| crystal | space group | method | result |
|---|---|---|---|
| C9H9N3O4 | P-1 | r2SCAN+rVV10 | effective mass m_n* for electrons 12° away from the a axis 4.0 m0; m_e* at 17° from [1−10] 7.2 m0; electron m* at 3° relative to the a–b plane normal 41 m0 |
| CaSn2Br6 | C2/m | r2SCAN+rVV10 | conduction-band effective mass along b 0.30 m0; electron effective mass at 9° from the normal to the bc plane 0.85 m0; effective mass of electrons at an angle of 9° to the crystallographic c axis 1.8 m0 |